DFT results

Calculations on Ho5Re2O12 (holmium rhenium oxide) (C2/m) with r²SCAN yield a C46 of 11.5 GPa.

Calculations on YSc2Ru3 (P4/mmm) with r²SCAN yield a mean Bader basin volume V_Bader of Y of 13.9 Å³, a mean Bader basin volume V_Bader of Sc of 10.2 Å³ and a mean Bader basin volume V_Bader of Ru of 23.2 Å³.